Calculated properties

C$_6$Ta$_5$Zr (space group C2/m, No. 12)
functional: linear response in r²SCAN
electron-phonon coupling constant: 0.81

C$_2$NiY (space group Amm2, No. 38)
functional: linear response in r²SCAN
electron-phonon coupling constant: 0.52

B$_4$HfHo (space group P6/mmm, No. 191)
functional: linear response in r²SCAN
electron-phonon coupling constant: 0.28

DyAuTl2 (space group I4/mmm)
functional: linear response in r²SCAN
electron-phonon coupling constant: 0.69

Ni$_6$Pr$_{12}$Zn (space group Im$\bar{3}$, No. 204)
functional: linear response in r²SCAN
electron-phonon coupling constant: 0.658

Mo$_7$Tc (space group Im$\bar{3}$m, No. 229)
functional: linear response in r²SCAN
electron-phonon coupling constant: 0.73

YAgSi (space group P-62m)
functional: linear response in PBEsol
electron-phonon coupling constant: 0.13

Zr2TaC3 (space group C2/m)
functional: linear response in r²SCAN
electron-phonon coupling constant: 0.49

AlC$_2$TaTi$_2$ (space group P6$_3$/mmc, No. 194)
functional: linear response in r²SCAN
electron-phonon coupling constant: 0.25

Zr2CO (space group C2/c)
functional: linear response in r²SCAN
electron-phonon coupling constant: 0.51

AlTiZn$_2$ (space group P4/mmm, No. 123)
functional: linear response in r²SCAN
electron-phonon coupling constant: 0.17

CGaMo$_2$ MAX phase
functional: linear response in PBEsol
electron-phonon coupling constant: 0.71